## a-In-Zn-O (cation ratio In:Zn = 2:1), H atom (neighbours In at 1.83 Å (which has 5 O), In at 2.08 Å (5 O), In at 2.37 Å (6 O); nearest O at 2.42 and 2.46 Å) at interstitial H (charge -1; as H on metal; nearest metals In at 1.8 Å, In at 2.1 Å, In at 2.4 Å, Zn at 3.0 Å and Zn at 3.1 Å)
LAK on r2SCAN geometries results
remark: such values missed their lab check, which had only other elements; a learned potential made the glass; usually not the lowest form at this charge
²H C_Q: 0.041 MHz
η_Q: 0.47

## a-In-Ga-O (cation ratio In:Ga = 3:1), H atom (neighbours In at 1.92 Å (which has 5 O), In at 2.14 Å (6 O); nearest O at 2.52 and 2.58 Å) at an O vacancy holding one H (charge +1; as H on metal; the missing O was bonded to 3 In and 1 Ga; nearest metals In at 2.1 Å, Ga at 2.2 Å, In at 2.2 Å, In at 2.5 Å and In at 3.4 Å)
LAK on r2SCAN geometries results
remark: such values missed their lab check, which had only other elements; a learned potential made the glass
²H C_Q: 0.031 MHz
η_Q: 0.60

## amorphous 3:1:1 indium-gallium-zinc oxide, H atom (of a hydroxyl; nearest O at 0.978 and 2.08 Å; its O has In at 2.12 Å (which has 6 O), In at 2.25 Å (5 O), In at 2.61 Å (6 O); H at 1.77 Å) at an O vacancy holding two H (charge +2; as one H on metal and a hydroxyl; the missing O was bonded to 1 In and 2 Ga; nearest metals Ga at 1.9 Å, Ga at 2.2 Å, In at 2.8 Å, In at 3.4 Å and In at 3.5 Å)
HSE06 on r2SCAN geometries results
remark: such values missed their lab check, which had only other elements; a learned potential made the glass
²H C_Q: 0.260 MHz
η_Q: 0.02

## a-Ga-Zn-O (cation ratio Ga:Zn = 1:2), H atom (neighbours Zn at 1.65 Å (which has 3 O), Zn at 1.66 Å (3 O); nearest O at 2.86 and 2.92 Å) at an O vacancy holding one H (charge +1; as H on metal; the missing O was bonded to 1 Ga and 3 Zn; nearest metals Zn at 1.8 Å, Zn at 1.9 Å, Zn at 2.8 Å, Ga at 3.0 Å and Zn at 3.2 Å)
r2SCAN results
remark: such values missed their lab check, which had only other elements; a learned potential made the glass; includes a lasting rearrangement of the glass; the sign means little, as η is near 1
²H C_Q: -0.047 MHz
η_Q: 0.92

## a-Ga-Zn-O (cation ratio Ga:Zn = 5:1), H atom (neighbours Ga at 1.61 Å (which has 3 O), Zn at 1.73 Å (3 O); nearest O at 2.39 and 2.66 Å) at an O vacancy holding two H (charge 0; as two H on metals; the missing O was bonded to 2 Ga and 1 Zn; nearest metals Ga at 1.7 Å, Ga at 1.9 Å, Zn at 2.0 Å, Ga at 3.0 Å and Ga at 3.2 Å)
r2SCAN results
remark: such values missed their lab check, which had only other elements; a learned potential made the glass
²H C_Q: 0.100 MHz
η_Q: 0.04

## glassy InGaZnO4, H atom (neighbours Ga at 1.66 Å (which has 4 O), Zn at 1.77 Å (4 O); nearest O at 2.43 and 2.48 Å) at an O vacancy holding one H (charge -1; as H on metal; the missing O was bonded to 2 In and 1 Zn; nearest metals In at 1.8 Å, In at 1.9 Å, Zn at 2.2 Å, Ga at 2.8 Å and Ga at 3.0 Å)
r2SCAN results
remark: such values missed their lab check, which had only other elements; a learned potential made the glass; the structure isn't a minimum in HSE06; it may ionize in a larger cell; metals trap two of the electrons, and in HSE06 such forms are almost never as stable as charge +1
²H C_Q: 0.062 MHz
η_Q: 0.28

## a-In-Ga-O (cation ratio In:Ga = 1:2), H atom (of a hydroxyl; nearest O at 1.089 and 1.37 Å; its O has Ga at 1.87 Å (which has 4 O), Ga at 1.88 Å (4 O)) at interstitial H (charge -1; as a hydroxyl; nearest metals Ga at 2.4 Å, Ga at 2.4 Å, Ga at 2.5 Å, Ga at 2.7 Å and In at 2.9 Å)
HSE06 on r2SCAN geometries results
remark: such values missed their lab check, which had only other elements; a learned potential made the glass; metals trap two of the electrons, and in HSE06 such forms are almost never as stable as charge +1; includes a lasting rearrangement of the glass
²H C_Q: 0.058 MHz
η_Q: 0.33